Simulation summary

compound & symmetry & system & method & remark & result \\
\hline
nickel silicide (NiSi) & No. 62 & MnP-type phase, lattice parameters b < a < c, shear deformation in the (100)[010] system with relaxation of the other stresses & RPBE & the structure may change to another form before the highest stress; not well converged with the k-mesh, so an early peak may not be real & true shear stress at a shear strain of 19.2% 11.5 GPa; true shear stress at a shear strain of 21% 11.0 GPa \\
amorphous InGaZnO4 & - & In atom (bonded to 6 O; 3.53 Å from the defect) at an O vacancy holding one H (charge -1; as H on metal; the missing O was bonded to 3 In and 1 Ga; nearest metals In at 1.6 Å, In at 1.8 Å, In at 2.2 Å, Zn at 3.5 Å and Ga at 3.6 Å) & HSE06 on r2SCAN geometries & such values missed their lab check, which had only other elements; a learned potential made the glass; metals trap two of the electrons, and in HSE06 such forms are almost never as stable as charge +1 & C_Q(¹¹⁵In) 283 MHz \\
BuOH adsorbed on bare Mo(110) & - & coverage 0.89 per nm², intact & r2SCAN+rVV10 & - & slab deformation energy 0.07 eV; adsorbate strain energy (distortion/interaction analysis) 0.05 eV; interaction energy of the strained adsorbate and surface in the distortion/interaction analysis -1.40 eV; non-local dispersion part of the adsorption energy -0.45 eV \\
thermal ALD of Ir on Ir(111) from Ir(MeCp)(chd), then HI, then H2 & - & doses: 10 Pa for 2 s then 100 Pa for 10 s then 100 Pa for 10 s, with 5 s purges, chd: 1,3-cyclohexadiene & a mean-field microkinetic model on r2SCAN+rVV10//rev-vdW-DF2 (worse than guessing on published processes) & this model missed its lab check; the model has no sink for the precursor's carbon, so any that stays limits growth & lower limit of the ALD temperature window (scanned from 50 to 400 °C) 325 °C \\
Sn-doped InGaZnO$_4$ (R3m, 11.1% of Ga sites substituted, 1.4×10²¹ cm⁻³) & - & crystalline, Ga and Zn in distinct layers, ordered neutral dopants, lattice constants fixed at pristine r2SCAN values, SOC neglected & TASK on r2SCAN geometries & the same calculation in HSE06 missed its lab check & rigid-band optical mass m*$_{opt}$ along c of the undoped crystal at matched electron density 0.557 m_0; m$_{opt}$,⊥c (undoped host, RBA, matched electron concentration) 0.444 m_0 \\
first intermediate in the aqueous cleavage of the Si-N bond of Si(NHSiH3)F2-NHSiH3 (a cluster model of silicon nitride) by F⁻ & - & 3 further explicit waters, etchant at 1 mol/L, associative path; at this point: adduct & B3LYP-D4/C-PCM & - & internuclear distance of the scissile Si–N bond to the leaving group 1.761 Å; interatomic distance between Si and O in the new bond 1.699 Å; angle θ between the newly formed bond and the bond to the leaving group (LG) 118 deg \\
monoclinic Ga$_2$O$_3$ & - & Cu atom occupying a Ga lattice site (Cu$_{\mathrm{Ga}}$), most favourable atomic arrangement for each defect charge & DD-r2SCAN & not checked against measurements & (+1/0) level relative to the valence band maximum 0.95 eV; shift per unit pressure of the (+1/0) defect level measured from the valence band edge, E$_T$ − E$_V$ -12 meV/GPa; pressure coefficient of the depth of the (+1/0) charge transition level below the conduction band edge 57 meV/GPa \\
gas-phase dissociative electron attachment e⁻ + IrCp(thf) → IrCp⁻ + THF & - & thf: tetrahydrofuran & B2GP-PLYP-D3(BJ)//ωB97X-D3(BJ) & not checked against measurements; a ground state's spin is unsure & thermochemical onset at 0 K 0.18 eV \\
Cu(111) (clean surface) & - & HfI4 adsorbed on a full inhibitor layer of pyridine (bound by pyridine → C5H4N* + ½ H2; 4.7 per nm²), 1.48 nm² periodic slab model & r2SCAN+rVV10 & - & closest approach of the molecule's I to any inhibitor H atom 3.23 Å; height of the precursor's Hf relative to the undisturbed layer's topmost non-H atom 4.1 Å; net Bader charge on the adsorbed molecule -0.25 e \\
amorphous Si$_2$N$_2$O with surface coverages of 1.7 nm⁻² for NH$_2$, 3.4 nm⁻² for OH and 3.4 nm⁻² for NH & - & inhibitor layer of butanethiol (bound by BuSH + NH2* → C4H9S* + NH3), 1.18 nm² periodic slab model & optB88-vdW//r2SCAN+rVV10 & r2SCAN+rVV10 missed its lab check on layers' densities and losses; another form might fill its gaps; one patch of a glass that a learned potential made; the slab has a lower form; this layer may not form & ΔE$_{rxn}$ per added molecule, 0.8 → 1.7 nm⁻² -0.28 eV \\
amorphous hydrogenated silicon carbonitride (a-SiCN:H) containing 21 at.% hydrogen (Si$_{46}$N$_{32}$C$_{26}$H$_{28}$ model) & - & reaction Si-H + HF → Si-F + H2 of one molecule with one Si-H bond, at one 1.49 Å bond picked as typical, with the attacked Si bonded to H at 1.49, N at 1.81, C at 1.94 and C at 2.13 Å, and the leaving H to 1 Si & rev-vdW-DF2 on r2SCAN+rVV10 geometries & the same calculation in r2SCAN+rVV10 missed its lab check on reaction energies; the glass is a bond-switching model; this glass's gap and easiest reactions may be those of defects & reaction energy E$_{rxn}$ (w.r.t. the isolated molecule and bare glass, by-product outgassed, negative if downhill) -1.41 eV \\
CrB-type YSi & - & - & DFT (PBEsol) & not checked against measurements & squared Drude plasma frequency (ħω_p)² along a 4.27 eV²; (ħω_p,b)² 7.88 eV²; ħ²ω_p² (Drude, E ∥ c) 29.4 eV² \\
glassy SiO$_2$ & - & reaction Si-O + NH3 → Si-NH2 + H-O of one molecule with one Si-O bond, lowest-lying among such bonds considered & rev-vdW-DF2 on r2SCAN+rVV10 geometries & the same calculation in r2SCAN+rVV10 missed its lab check on reaction energies; a learned potential made the glass & E(product) − E(empty glass) − E(free molecule) -0.21 eV \\
an O vacancy near the interface of GeO2 on Ge(001) & - & 1.9 Å into the amorphous GeO2 from interface 1, total charge 0, reaction: Ge-Ge + H2 → Ge-H + H-Ge & RPBE & one path at one site in one model; not checked against measurements & forward activation energy 1.95 eV; reverse activation energy 1.34 eV; reaction energy 0.61 eV \\
gaseous SiMe2(NCO) & - & name: (isocyanato)dimethylsilicon & B2GP-PLYP-D3(BJ)//ωB97X-D3(BJ) & not checked against measurements & VIE 7.66 eV; ionization energy (adiabatic) 6.49 eV; vertical electron affinity 0.74 eV; adiabatic electron affinity EA_ad 1.45 eV; anion VDE 2.12 eV \\
argutite (GeO$_2$) & - & P atom occupying an O lattice site (P$_{\mathrm{O}}$) & DD-RSH-CAM & this method missed its lab check on levels & PL FWHM (300 K, hole capture, initial charge -1) 0.67 eV \\
amorphous HfO$_2$ surface with an OH density of 6.7 nm⁻² & - & reaction O-H* + Hf(NMe2)4 → O-Hf(NMe2)3* + HNMe2 (Hf(NMe2)4 = tetrakis(dimethylamido)hafnium) at a full inhibitor layer of benzenethiol (bound by PhSH + OH* → C6H5S* + H2O; 4.2 per nm²), less one molecule per cell,, supercell area 1.19 nm², p$_{gas}$ = 10 Pa & transition-state theory on HSE06-D3(BJ)//r2SCAN+rVV10 & not checked against measurements; a surface atom is drawn up, over an unknown barrier; from a constrained structure, not a true saddle; one patch of a glass that a learned potential made; the separated products may be too high; with estimated vibrations & log10 of net reaction events per site per second at 150 °C, disregarding competing reactions -13.1; log10 of net reaction events per site per second at 250 °C, disregarding competing reactions -11.6; log10 of net reaction events per site per second at 350 °C, disregarding competing reactions -10.6 \\
clean Si(001) 2×1 & - & reaction P(SiH3)3(g) → P(SiH3)2* + SiH3* (dissociative adsorption; the two halves go to the two atoms of one dimer) at whichever two nearby dimer atoms give the lowest path (bare Si and bare Si), 2.36 nm² simulation cell & HSE06-D3(BJ)//r2SCAN+rVV10 & r2SCAN+rVV10 missed its lab check on barriers; a lower path may exist & transition-state energy relative to the adsorbed state 0.50 eV; apparent activation energy (TS relative to the separated reactants) -1.63 eV; reverse activation energy 1.39 eV \\
β-ZrF$_4$ (100) facet & - & ligand transfer F* + SiHCl(CH3)2 → Cl* + SiHF(CH3)2, which hands Cl to a top Zr atom (originally bonded to 6 F), in-plane supercell area: 1.54 nm2 & transition-state theory on HSE06-D3(BJ)//r2SCAN+rVV10 & r2SCAN+rVV10 missed its lab check on barriers & log10(rate/s⁻¹) per free site, from the gas at 1 Torr and 150 °C -0.9; log10(rate/s⁻¹) per free site, from the gas at 1 Torr and 250 °C -0.8; log10(rate/s⁻¹) per free site, from the gas at 1 Torr and 350 °C -0.6; log10 of the surface reaction rate constant in s⁻¹ at 150 °C, from the adsorbed state 1.3; log10 of the surface reaction rate constant in s⁻¹ at 250 °C, from the adsorbed state 3.3; log10 of the surface reaction rate constant in s⁻¹ at 350 °C, from the adsorbed state 4.7 \\
delta-AuSn & - & - & hybrid DFT (HSE06) & not checked against measurements & Sharvin conductance per unit area through the (0001) plane 0.680 ×10¹⁵ S/m²; Sharvin conductance per unit area through the (10$\bar{1}$0) plane 0.708 ×10¹⁵ S/m²; Sharvin conductance per unit area through the (11$\bar{2}$0) plane 0.722 ×10¹⁵ S/m²; Sharvin conductance per unit area through the (10$\bar{1}$1) plane 0.680 ×10¹⁵ S/m²; mean ballistic G/A, averaged over all planes 0.684 ×10¹⁵ S/m² \\
gaseous TiC6Cl2H14O2 in the saturated vapor over solid Ti2(OiPr)4Cl4 & - & molecular crystal in the P21/c structure, primitive cell of 2 formula units & r2SCAN+rVV10//rev-vdW-DF2 & the same calculation in rev-vdW-DF2 missed its lab check on differences between like compounds; melting and decomposition are ignored; a very soft mode may overstate the entropy and pressure & amount fraction at the temperature at which the equilibrium vapour pressure is 1 Torr 1 \\
Y$_3$Ni$_4$B$_4$C$_3$ & No. 139 & DFT-r2SCAN optimised crystal structure & r2SCAN + Boltzmann transport with a constant mean free path & not checked against measurements & three-axis average of the transverse orbital MR at a field-mean free path product of 100 T nm 3.4 %; three-axis average of the transverse orbital MR at a field-mean free path product of 1000 T nm 77 %; longitudinal orbital MR (three-axis average, field × mean free path = 100 T nm) 1.5 %; longitudinal orbital MR (three-axis average, field × mean free path = 1000 T nm) 18 % \\
4H-SiC & No. 186 & B atom occupying a C lattice site (B$_{\mathrm{C}}$), most favourable atomic arrangement for each defect charge & hybrid DFT (HSE06) & not checked against measurements & lowest principal value of the elastic dipole tensor for q = -1, E$_F$ = E$_{VBM}$ (positive = expansive) 6.3 eV; P$_2$ (principal elastic dipole components ordered P$_1$ ≤ P$_2$ ≤ P$_3$, positive = expansive), q = -1, E$_F$ = E$_{VBM}$ 6.3 eV; maximum principal elastic dipole, charge -1, E$_F$ − E$_{VBM}$ = 0 (positive for expansion) 10.2 eV \\
Rh_2 on clean ZrN(100) & - & energetically preferred 3D or upright adsorption geometry & r2SCAN+rVV10 & the program warned about an electronic state & shortest Rh-Rh bond length in the cluster 2.37 Å; closest contact with a surface N atom 2.01 Å; net Bader charge of the cluster -0.98 e; Hirshfeld-partitioned net spin moment on the supported cluster 2.1 μ_B; adhesion energy relative to the free cluster frozen in its supported geometry (positive = bound) 5.02 eV \\
RuAl & Pm-3m & (6 -1 1) surface, unreconstructed, vicinal to Al-ended (100), lowest-energy edge termination in PBEsol at midway chemical potentials, whose least coordinated atom is Al with 6 neighbours, stoichiometric & r2SCAN+rVV10 on rescaled PBEsol geometries & not checked against measurements & work function Φ 3.78 eV \\
TiN(111) with a full layer of O in place of the next N layer, with adsorbed SiH$_4$ & - & intact molecule, surface coverage 1.08 nm^-2 & vdW-DF2 & not checked against measurements; an idealized termination & binding energy to the surface (negative if bound) -0.21 eV \\
amorphous In-Ga-Zn oxide (In:Ga:Zn = 2:1:1) & - & O atom (bonded to 1 In and 2 Ga; 3.28 Å from the defect) at an O vacancy holding one H (charge +1; as H on metal; the missing O was bonded to 2 Ga and 1 Zn; nearest metals Ga at 1.9 Å, Zn at 1.9 Å, Ga at 2.4 Å, Ga at 2.4 Å and Ga at 3.4 Å) & LAK on r2SCAN geometries & such values missed their lab check; a learned potential made the glass & ¹⁷O QCC (C_Q) 3.72 MHz \\
fluorinated silicate glass (SiOF) containing 7 at.% F (Si$_{36}$F$_8$O$_{68}$ cell) & - & one NH3 molecule & transition-state theory on r2SCAN on r2SCAN+rVV10 geometries & not checked against measurements; the glass is a bond-switching model; may hold only below about 10^5 Pa; uncertain by an order of magnitude or more; a real film may be far more permeable; in some cells a lower path may be missing & log₁₀[P/(mol m⁻¹ s⁻¹ Pa⁻¹)] for the dilute gas at 25 °C, 5-cell median -24.8 \\
electron-attachment-induced fragmentation of vapor-phase TiClBr into TiBr⁻ and neutral Cl & - & - & B2GP-PLYP-D3(BJ)//ωB97X-D3(BJ) & not checked against measurements & thermochemical onset at 0 K 3.86 eV \\
the gas-phase dissociative ionization e⁻ + IrCl2(NH2) → IrCl(NH2) + Cl⁺ + 2 e⁻ & - & - & ωB97M-V//ωB97X-D3(BJ) & not checked against measurements; includes a large, rough spin-orbit shift; a ground state's spin is unsure & thermochemical onset at 0 K 16.07 eV \\
Si-O bond breaking by H2O in the water-solvated SiF$_3$-OSi(OH)F$_2$ cluster model of SiO$_2$ & - & associative reaction in pure water with 3 more waters included explicitly, alternative to the lowest route found & ωB97M-V/SMD//B3LYP-D4 & this method missed its lab check; rough, as a constrained structure stands in for a saddle & ΔG‡(25 °C, largest rise from reactants or any earlier minimum) 28.3 kJ/mol \\
bare Co(0001) slab & - & F atom (bonded to C; one of 6 alike) of intact adsorbed hexafluorobutadiene, adsorption density 1.19 nm⁻² & r2SCAN+rVV10 & - & d_F-C 1.35 Å; vertical offset Δz from the highest non-H atom of the pre-adsorption surface 2.9 Å \\